Simulation summary

At the r²SCAN + spin-orbit coupling level, hole carriers in PdSnSe3 in C2/m, no. 12 (remark: The undoped crystal's own electrons and holes change the coefficient by 10 μV/K or more up to 10¹⁹ per cm³ at 900 K, and the second set's often at heavier doping and lower temperature too. Those values hang on the gap, and on giving electrons and holes the same relaxation time. r2SCAN usually makes a gap too narrow) shows a S at carrier concentration 1e+21 cm⁻³ and T = 300 K of 31 uV/K.

According to r²SCAN + spin-orbit coupling, holes in Sr2Bi3 in Pnna (remark: The undoped crystal's own electrons and holes change the coefficient by 10 μV/K or more up to 10²¹ per cm³ at 300 K, up to 10²¹ at 600 K and up to 10²¹ at 900 K, and the second set's often at heavier doping and lower temperature too. Those values, of which some even have their sign reversed, hang on the overlap, and on giving electrons and holes the same relaxation time. r2SCAN can close a real gap. HSE06 gives these bands no gap) has a S at carrier concentration 1e+18 cm⁻³ and T = 300 K of -9 uV/K, a S at carrier concentration 1e+19 cm⁻³ and T = 300 K of -9 uV/K and a S at carrier concentration 1e+20 cm⁻³ and T = 300 K of -9 uV/K.

At the HSE06 + spin-orbit coupling level, hole carriers in Cu2AuSbS4 in I-42m, no. 121 shows a S at carrier concentration 1e+18 cm⁻³ and T = 300 K of 464 uV/K, a S at carrier concentration 1e+19 cm⁻³ and T = 300 K of 283 uV/K, a S at carrier concentration 1e+20 cm⁻³ and T = 300 K of 152 uV/K and a S at carrier concentration 1e+21 cm⁻³ and T = 300 K of 57 uV/K.

According to HSE06 + spin-orbit coupling, hole carriers in Li2BaCd2Ge2 in R-3m, no. 166 has a S at carrier concentration 1e+21 cm⁻³ and T = 300 K of -5 uV/K.

At the r²SCAN + spin-orbit coupling level, holes in Bi2Ge3S6 in C2/m (remark: The undoped crystal's own electrons and holes change the coefficient by 10 μV/K or more up to 10¹⁸ per cm³ at 300 K, up to 10¹⁹ at 600 K and up to 10²⁰ at 900 K, and the second set's often at heavier doping and lower temperature too. Those values, of which some even have their sign reversed, hang on the gap, and on giving electrons and holes the same relaxation time. r2SCAN usually makes a gap too narrow. HSE06 gives these bands a gap of 0.38 eV) shows a S at carrier concentration 1e+21 cm⁻³ and T = 300 K of 19 uV/K.

At the HSE06 + spin-orbit coupling level, hole carriers in Ba4SrSn5O15 in P4/mmm, no. 123 shows a S at carrier concentration 1e+18 cm⁻³ and T = 300 K of 659 uV/K, a S at carrier concentration 1e+19 cm⁻³ and T = 300 K of 463 uV/K, a S at carrier concentration 1e+20 cm⁻³ and T = 300 K of 279 uV/K and a S at carrier concentration 1e+21 cm⁻³ and T = 300 K of 126 uV/K.

At the HSE06 + spin-orbit coupling level, hole carriers in KLi6BiO6 in R-3m, no. 166 shows a S at carrier concentration 1e+18 cm⁻³ and T = 300 K of 720 uV/K, a S at carrier concentration 1e+19 cm⁻³ and T = 300 K of 522 uV/K, a S at carrier concentration 1e+20 cm⁻³ and T = 300 K of 325 uV/K and a S at carrier concentration 1e+21 cm⁻³ and T = 300 K of 140 uV/K.

According to HSE06 + spin-orbit coupling, hole carriers in vacancy-ordered double perovskite Rb2PtI6 has a S at carrier concentration 1e+18 cm⁻³ and T = 300 K of 570 uV/K, a S at carrier concentration 1e+19 cm⁻³ and T = 300 K of 373 uV/K, a S at carrier concentration 1e+20 cm⁻³ and T = 300 K of 190 uV/K and a S at carrier concentration 1e+21 cm⁻³ and T = 300 K of 91 uV/K.

According to r²SCAN + spin-orbit coupling, conduction electrons in Sc2Pt3Si2 in Pbam, no. 55 (remark: The undoped crystal's own electrons and holes change the coefficient by 10 μV/K or more up to 10²¹ per cm³ at 300 K, up to 10²¹ at 600 K and up to 10²¹ at 900 K, and the second set's often at heavier doping and lower temperature too. Those values, of which some even have their sign reversed, hang on the overlap, and on giving electrons and holes the same relaxation time. HSE06 gives these bands no gap) has a S at carrier concentration 1e+18 cm⁻³ and T = 300 K of 9 uV/K, a S at carrier concentration 1e+19 cm⁻³ and T = 300 K of 9 uV/K and a S at carrier concentration 1e+20 cm⁻³ and T = 300 K of 9 uV/K.

According to HSE06 + spin-orbit coupling, electrons in ZrGeTe in P4/nmm has a S at carrier concentration 1e+18 cm⁻³ and T = 300 K of 1 uV/K, a S at carrier concentration 1e+19 cm⁻³ and T = 300 K of 1 uV/K and a S at carrier concentration 1e+20 cm⁻³ and T = 300 K of 1 uV/K.

At the HSE06 + spin-orbit coupling level, holes in LaAlTeO6 in P-31c shows a S at carrier concentration 1e+18 cm⁻³ and T = 300 K of 764 uV/K, a S at carrier concentration 1e+19 cm⁻³ and T = 300 K of 566 uV/K, a S at carrier concentration 1e+20 cm⁻³ and T = 300 K of 367 uV/K and a S at carrier concentration 1e+21 cm⁻³ and T = 300 K of 170 uV/K.

At the HSE06 + spin-orbit coupling level, hole carriers in Ca12Al14O33 in I-4, no. 82 (remark: The holes are so heavy that they may hop rather than move in bands, which the calculation assumes) shows a S at carrier concentration 1e+21 cm⁻³ and T = 300 K of 112 uV/K.

At the HSE06 + spin-orbit coupling level, hole carriers in Sr5Si2N6 in C2/c, no. 15 shows a S at carrier concentration 1e+21 cm⁻³ and T = 300 K of 62 uV/K.

At the HSE06 + spin-orbit coupling level, conduction electrons in Hf3Ir5B2 in P4/mbm, no. 127 shows a S at carrier concentration 1e+21 cm⁻³ and T = 300 K of 0 uV/K.

According to HSE06 + spin-orbit coupling, electrons in grumiplucite (Bi2HgS4) in C2/m has a S at carrier concentration 1e+21 cm⁻³ and T = 300 K of -1 uV/K.

According to HSE06 + spin-orbit coupling, hole carriers in BaPbO3 in Imma, no. 74 has a S at carrier concentration 1e+18 cm⁻³ and T = 300 K of 616 uV/K, a S at carrier concentration 1e+19 cm⁻³ and T = 300 K of 419 uV/K, a S at carrier concentration 1e+20 cm⁻³ and T = 300 K of 230 uV/K and a S at carrier concentration 1e+21 cm⁻³ and T = 300 K of 78 uV/K.

At the HSE06 + spin-orbit coupling level, hole carriers in ordered Bi2Te2.5S0.5 in Cm, no. 8 shows a S at carrier concentration 1e+21 cm⁻³ and T = 300 K of 33 uV/K.

According to HSE06 + spin-orbit coupling, electrons in MgSe2O5 in Pbcn has a S at carrier concentration 1e+21 cm⁻³ and T = 300 K of -28 uV/K.

According to HSE06 + spin-orbit coupling, conduction electrons in Ti2FeNiSb2 in R3m, no. 160 has a S at carrier concentration 1e+18 cm⁻³ and T = 300 K of -734 uV/K, a S at carrier concentration 1e+19 cm⁻³ and T = 300 K of -536 uV/K, a S at carrier concentration 1e+20 cm⁻³ and T = 300 K of -340 uV/K and a S at carrier concentration 1e+21 cm⁻³ and T = 300 K of -163 uV/K.

At the HSE06 + spin-orbit coupling level, holes in Bi4Te3Se3 in R3m shows a S at carrier concentration 1e+20 cm⁻³ and T = 300 K of 115 uV/K and a S at carrier concentration 1e+21 cm⁻³ and T = 300 K of 20 uV/K.

According to r²SCAN + spin-orbit coupling, hole carriers in TaNiB2 in Pnma, no. 62 (remark: The undoped crystal's own electrons and holes change the coefficient by 10 μV/K or more up to 10²¹ per cm³ at 300 K, up to 10²¹ at 600 K and up to 10²¹ at 900 K, and the second set's often at heavier doping and lower temperature too. Those values hang on the overlap, and on giving electrons and holes the same relaxation time. r2SCAN can close a real gap. HSE06 gives these bands no gap) has a S at carrier concentration 1e+18 cm⁻³ and T = 300 K of 2 uV/K, a S at carrier concentration 1e+19 cm⁻³ and T = 300 K of 2 uV/K and a S at carrier concentration 1e+21 cm⁻³ and T = 300 K of 3 uV/K.

At the HSE06 + spin-orbit coupling level, electrons in tetragonal K2SnCl6 in P4/mnc shows a S at carrier concentration 1e+21 cm⁻³ and T = 300 K of -20 uV/K.

According to HSE06 + spin-orbit coupling, conduction electrons in ordered Mg0.2Zn0.8Te in P3m1, no. 156 has a S at carrier concentration 1e+18 cm⁻³ and T = 300 K of -244 uV/K, a S at carrier concentration 1e+19 cm⁻³ and T = 300 K of -93 uV/K and a S at carrier concentration 1e+20 cm⁻³ and T = 300 K of -45 uV/K.

According to r²SCAN + spin-orbit coupling, holes in Mg2SnO4 in Pbam has a S at carrier concentration 1e+19 cm⁻³ and T = 300 K of 444 uV/K and a S at carrier concentration 1e+20 cm⁻³ and T = 300 K of 259 uV/K.